First-principles data

According to HSE06, the complex formed by a vacancy on the N sublattice and substitutional Sc on the Al site (V_N–Sc_Al) in wurtzite aluminum nitride (charge 0, spin 1/2, about Cs symmetry, nucleus: N with 4 Al at 1.88 to 1.90 Å, 4.23 Å from the atom with the most spin, mean of 2 alike) has a p-projected spin magnetization within the atom's PAW sphere of 0.005 electrons.

At the rev-vdW-DF2//r²SCAN+rVV10 level, F-terminated Si(111) (one F per top Si atom) with 1.7 F per nm² additionally adsorbed (1.15 nm^2 surface supercell) (remark: a rebuilt layer, which a real surface needn't reach; r2SCAN+rVV10 missed its lab check on level shifts) shows a shift of the vacuum level from the unmodified surface, relative to the potential deep in the slab of -0.02 eV.

According to HSE06 on r²SCAN geometries, an O atom (bonded to 3 In and 1 Ga; 3.41 Å from the defect) at interstitial H (charge +1; as a hydroxyl; nearest metals Ga at 2.3 Å, In at 2.4 Å, Ga at 2.6 Å, In at 3.0 Å and In at 3.4 Å) in amorphous InGaO_x (In/Ga = 2/1) (remark: such values missed their lab check; a learned potential made the glass) has a ¹⁷O QCC (C_Q) of -3.77 MHz.

According to PBEsol, Ru_2 on single-layer MoTe2 (best structure from the search, no reaction with the substrate) (remark: the same calculation in r2SCAN+rVV10 missed its lab check; an atom lies within the surface; includes the cost of raising sunken adatoms to the surface; rests on an intact structure that is metastable against reacting with the surface; a cluster changed between flat and heaped in this method; the flat form isn't level) has an energy gain per atom on clustering of isolated adatoms (positive if clustering is favourable) of -1.21 eV and an E_detach (one atom to an isolated adatom) of -2.41 eV.